Simulation summary

| formula | space group | method | magnetic moment per atom [μ_B/atom] |
|---|---|---|---|
| TcTlCl4 | C2/m, No. 12 | r2SCAN | 0.00 |
| Ti2Rh6B | Fm-3m | PBE | 0.00 |
| RuK2SbO6 | R3, No. 146 | r2SCAN | 0.00 |
| FeNaRb2Cl6 | Fm-3m, No. 225 | r2SCAN+rVV10 | 0.00 |
| Cu2B2S3 | R-3c | PBE | 0.00 |
| TiBe12 | I4/mmm | PBE | 0.00 |
| MnNbO4 | I41md | PBE | 0.00 |
| V2MnN3 | R-3m, No. 166 | PBE | 0.28 |
| SbB2O4F | P31, No. 144 | r2SCANh | 0.00 |
| TlZr2N2 | I4/mmm | r2SCAN+rVV10 | 0.00 |
| CrBeO3H | P-3m1, No. 164 | r2SCAN+rVV10 | 0.00 |
| TcReZr | R3m, No. 160 | r2SCAN | 0.00 |